DFT results

RPBE ΔSCF on r2SCAN+rVV10 geometries gives a Cl atom (bonded to 3 Co of the surface; one of 3 alike) of the adsorbed product of the step MoCl3* → MoCl2* + Cl* (earlier: MoCl5 dissociates at its bond to Cl, then the fragment gives Cl to the face) on bare Co(0001) (coverage 1.19 per nm²) (remark: not checked against measurements; the product may have lower forms) a ΔBE(Cl 2p3/2) vs. Cl bonded to H in HCl(g) (adsorbate-free surface work function Φ added) of -4.00 eV.

r2SCAN+rVV10//rev-vdW-DF2 predicts that the reaction SiN(C(CH3)(NCH(CH3)2))(CH(CH3)2)* → iPr-amd* + Si* on Ni/Si-terminated NiSi(010) (axes b < a < c) (iPr-amd: N,N'-diisopropylacetamidinate) (remark: not checked against measurements; the surface itself rearranges) has a reaction energy at infinite separation of the adsorbed species of -0.35 eV.

r2SCAN gives a vacancy of P next to interstitial H in zinc-blende GaP (F-43m) (charge +2) a Bader charge on a single Ga atom at 2.0 Å from the defect centre of 0.83 e, an average Bader charge of 3 Ga atoms 2.9 Å from the defect center of 0.75 e, an average Bader charge of 3 P atoms 3.6 Å from the defect center of -0.79 e, an average Bader charge of 5 P atoms 3.9 Å from the defect center of -0.78 e and an average Bader charge of 3 P atoms 4.1 Å from the defect center of -0.78 e.

HSE06 (partly with r2SCAN force constants) + T-matrix predicts that Al in an interstitial position (Alᵢ) in MgO (in the q = +3 charge state) (remark: not checked against measurements; the defect's scattering is probably a little low; a charged defect's resonance can depend on the cell's size) has a lowest resonance frequency of phonon scattering from scattering phase shifts, sharp and broad resonances alike of 3.9 THz.